DFT results

r2SCAN+rVV10 predicts that an O vacancy near the interface of amorphous Al2O3 on monolayer MoS2 (2.8 Å into the amorphous Al2O3 from interface 2, at a site bonded to 3 Al) (remark: one site in one model; one charge is only metastable; a nearby site is lower; a lower state of another sort isn't counted; includes a wider rearrangement of the stack; a lower structure may be missing; the same calculation in HSE06 missed its lab check) has an E(+2/+1) − Ev, 1L-MoS2 of 1.90 eV. HISS predicts that a singly coordinated O bonded to one Si near the a-SiO2/monolayer MoS2 interface (a-SiO2 side of interface 1, d = 1.1 Å) (remark: one site in one model; one charge is only metastable; the same calculation in HSE06 missed its lab check) has an E(0/-1) − Ev, 1L-MoS2 of -0.07 eV.